With r2SCAN ΔSCF on HSE06 geometries, we obtain for a Si atom (bonded to 2 O at 1.65 to 1.66 Å and 2 Si at 2.31 to 2.35 Å; 0.7 Å from the defect's centre; 0.9 Å into the Si from the interface) at a regular Si-Si bond with added F (charge -1; 0.4 Å into the Si from the interface) in a stack of SiO2-covered Si(001) (model #3) (remark: atoms' shifts narrowly missed their lab check; one small model of the interface; the passivant doesn't stay bonded at the defect; the named bond stays whole, and another breaks; the frozen core made Si's shifts 12% too large in test molecules) a core-level Si 2p binding-energy shift (relative to the mean line inside the Si without the defect) of 1.37 eV.